{"compound": "Si–Si bond oxidation in SiH(SiH3)(OH)-SiH3 (Si cluster model) by aqueous ClO⁻", "system": "3 further explicit waters, etchant at 1 mol/L, an alternative to the lowest path found, multistep oxidation", "method": "LC-ωPBE-D3(BJ)/SMD//B3LYP-D4", "remark": "this method missed its lab check; only the oxidant's O transfer was searched, and its Cl transfer may be much faster", "Gibbs energy barrier at 25 °C (largest rise from the reactants or any minimum reached first) [kJ/mol]": 65.2}
{"compound": "the aqueous cleavage of the B-O bond of BF2-OSi(OH)3 (a cluster model of borosilicate glass) by HF with H3PO4", "system": "3 further explicit waters, etchant at 1 mol/L, its parts already together, associative path", "method": "ωB97M-V/C-PCM//B3LYP-D4", "remark": "this method missed its lab check; rough, as its top isn't a saddle", "Gibbs energy barrier at 25 °C (largest rise from the reactants or any minimum reached first) [kJ/mol]": 83.2, "log10 of the Eyring rate per bond in s⁻¹ (25 °C, 1 mol/L of preassociated etchant)": -1.8}
{"compound": "aqueous cleavage of the Ti-N bond of Ti(OOH)(OH)2-NHTi(OH)3 (a cluster model of titanium nitride in peroxide) by acid hydrolysis with H3O⁺", "system": "3 further explicit waters, etchant at 1 mol/L, hydrolysis", "method": "LC-ωPBE-D3(BJ)/SMD//B3LYP-D4", "remark": "this method missed its lab check; the metal has fewer neighbors than in many solids, so may react far more easily than its film; the metal may hold too few waters; ωB97M-V's barriers on metals are below measured ones; forms with a further bridge, which can be much lower, were left out", "Gibbs energy barrier at 25 °C (largest rise from the reactants or any minimum reached first) [kJ/mol]": 32.0, "log10 of the Eyring rate per bond in s⁻¹ (25 °C, 1 mol/L of etchant)": 7.2}
{"compound": "aqueous oxidation of the Si-Si bond of SiF3-SiH2PH2 (a cluster model of phosphorus-doped silicon) by HO2⁻", "system": "3 further explicit waters, etchant at 1 mol/L, multistep oxidation", "method": "ωB97M-V/C-PCM//B3LYP-D4", "remark": "this method missed its lab check", "Gibbs energy barrier at 25 °C (largest rise from the reactants or any minimum reached first) [kJ/mol]": 39.2, "log10 of the Eyring rate per bond in s⁻¹ (25 °C, 1 mol/L of etchant)": 5.9}